Pt3In5Sn (C2/c, No. 15) | r²SCAN | V_zz at the Sn nucleus: -0.99 ×10²¹ V/m² | EFG asymmetry parameter η at the Sn site: 0.28
BaPb2MnSe4 (Cmcm, No. 63) | r2SCAN+rVV10 | V_zz at the Ba nucleus: -3.24 ×10²¹ V/m² | EFG asymmetry parameter η at the Ba site: 0.96 | absolute value of the nuclear quadrupole coupling constant of barium: 18.5 MHz | frequency of the uppermost Ba NQR line: 10.6 MHz | V_zz at the Pb nucleus: 7.91 ×10²¹ V/m² | EFG asymmetry parameter η at the Pb site: 0.19
La3ScIn2 (Cmmm, No. 65) | r²SCAN | V_zz at the Sc nucleus: 1.67 ×10²¹ V/m² | EFG asymmetry parameter η at the Sc site: 0.98 | absolute value of the nuclear quadrupole coupling constant of scandium: 8.87 MHz | frequency of the uppermost Sc NQR line: 1.70 MHz | V_zz at the In nucleus: -3.73 ×10²¹ V/m² | EFG asymmetry parameter η at the In site: 0.51
BaCa2Ga2Ge2 (Immm, No. 71) | r²SCAN | V_zz at the Ba nucleus: -5.98 ×10²¹ V/m² | EFG asymmetry parameter η at the Ba site: 0.57 | absolute value of the nuclear quadrupole coupling constant of barium: 34.1 MHz | frequency of the uppermost Ba NQR line: 18.0 MHz | V_zz at the Ca nucleus: -0.68 ×10²¹ V/m² | EFG asymmetry parameter η at the Ca site: 0.18
Mg8In2Bi (C2/m, No. 12) | r²SCAN | V_zz at the In nucleus: 5.44 ×10²¹ V/m² | EFG asymmetry parameter η at the In site: 0.54 | absolute value of the nuclear quadrupole coupling constant of indium: 101 MHz | frequency of the uppermost In NQR line: 16.5 MHz | V_zz at the Bi nucleus: 9.10 ×10²¹ V/m² | EFG asymmetry parameter η at the Bi site: 0.78
RbNaInI6 (P1, No. 1) | r2SCAN+rVV10 | V_zz at the Rb nucleus: 2.63 ×10²¹ V/m² | EFG asymmetry parameter η at the Rb site: 0.29 | absolute value of the nuclear quadrupole coupling constant of rubidium: 8.49 MHz | frequency of the uppermost Rb NQR line: 4.30 MHz | V_zz at the Na nucleus: -0.64 ×10²¹ V/m² | EFG asymmetry parameter η at the Na site: 0.40
CsRb2Br3 (P-3m1, No. 164) | r2SCAN+rVV10 | V_zz at the Cs nucleus: -3.03 ×10²¹ V/m² | EFG asymmetry parameter η at the Cs site: 0.00 | absolute value of the nuclear quadrupole coupling constant of cesium: 0.252 MHz | frequency of the uppermost Cs NQR line: 0.054 MHz | V_zz at the Rb nucleus: 0.57 ×10²¹ V/m² | EFG asymmetry parameter η at the Rb site: 0.00
Ag2Zn (P-3m1) | r²SCAN | V_zz at the Ag nucleus: -2.05 ×10²¹ V/m² | EFG asymmetry parameter η at the Ag site: 0.00 | V_zz at the Zn nucleus: 2.98 ×10²¹ V/m² | EFG asymmetry parameter η at the Zn site: 0.00 | absolute value of the nuclear quadrupole coupling constant of zinc: 8.78 MHz | frequency of the uppermost Zn NQR line: 2.63 MHz
Ti3VSn2N2 (P3m1) | r²SCAN | V_zz at the V nucleus: 0.69 ×10²¹ V/m² | EFG asymmetry parameter η at the V site: 0.04 | absolute value of the nuclear quadrupole coupling constant of vanadium: 0.872 MHz | frequency of the uppermost V NQR line: 0.187 MHz
SrBiCuTe3 (P21/m, No. 11) | r2SCAN+rVV10 | V_zz at the Sr nucleus: 1.68 ×10²¹ V/m² | EFG asymmetry parameter η at the Sr site: 0.53 | absolute value of the nuclear quadrupole coupling constant of strontium: 12.4 MHz | frequency of the uppermost Sr NQR line: 2.02 MHz | V_zz at the Bi nucleus: -14.0 ×10²¹ V/m² | EFG asymmetry parameter η at the Bi site: 0.47
Ti2Ni2Pt (P4/mbm) | r²SCAN | V_zz at the Ti nucleus: -1.59 ×10²¹ V/m² | EFG asymmetry parameter η at the Ti site: 0.23 | absolute value of the nuclear quadrupole coupling constant of titanium: 9.49 MHz | frequency of the uppermost Ti NQR line: 2.02 MHz | V_zz at the Ni nucleus: 8.15 ×10²¹ V/m² | EFG asymmetry parameter η at the Ni site: 0.14
LiPrGe2 (Pnma, No. 62) | r²SCAN | V_zz at the Li nucleus: -0.03 ×10²¹ V/m²
C29H28O4 (I-4, No. 82) | r2SCAN+rVV10 | V_zz at the O nucleus: 17.3 ×10²¹ V/m² | EFG asymmetry parameter η at the O site: 0.74 | absolute value of the nuclear quadrupole coupling constant of oxygen: 10.7 MHz | frequency of the uppermost O NQR line: 2.96 MHz
ScCoAl2 (Cmcm, No. 63) | r²SCAN | V_zz at the Sc nucleus: -4.18 ×10²¹ V/m² | EFG asymmetry parameter η at the Sc site: 0.64 | absolute value of the nuclear quadrupole coupling constant of scandium: 22.2 MHz | frequency of the uppermost Sc NQR line: 4.56 MHz | V_zz at the Co nucleus: -1.48 ×10²¹ V/m² | EFG asymmetry parameter η at the Co site: 0.74
PuGa (Immm, No. 71) | r²SCAN | V_zz at the Ga nucleus: -4.82 ×10²¹ V/m² | EFG asymmetry parameter η at the Ga site: 0.44 | absolute value of the nuclear quadrupole coupling constant of gallium: 19.9 MHz | frequency of the uppermost Ga NQR line: 10.3 MHz
SrPd6Cu6 (Immm) | r²SCAN | V_zz at the Sr nucleus: -0.55 ×10²¹ V/m² | EFG asymmetry parameter η at the Sr site: 0.47 | absolute value of the nuclear quadrupole coupling constant of strontium: 4.08 MHz | frequency of the uppermost Sr NQR line: 0.668 MHz